When the reaction Si2H6 → SiH2(SiH3)* + H* on a-HfO₂ with a surface OH coverage of 6.7 per nm² (1.19 nm² periodic slab model) is calculated with r2SCAN+rVV10 (remark: not checked against measurements; one patch of a glass that a learned potential made; other bonds change too), the adsorbed-product state energy with respect to the isolated reactants (with annealing of the surface) is -0.07 eV.